Calculated properties

two-step (AB) thermal ALD of Ir on single-crystal Ir(111), A = IrCl3, B = Zn(C2H5)2, doses: 10 Pa for 2 s then 100 Pa for 10 s, with 5 s purges; a mean-field microkinetic model on rev-vdW-DF2 (worse than guessing on published processes) (remark: this model missed its lab check; whether it grows is reversed if a metal atom can join or leave the film with one halogen; by-products leave only because the model's crowding weakens their binding; unlimited, CVD-like growth from an endless supply of gas; growth may be false, as a reactant would probably just condense); net Ir gain per ALD cycle at a substrate temperature of 300 °C 35 atoms/nm²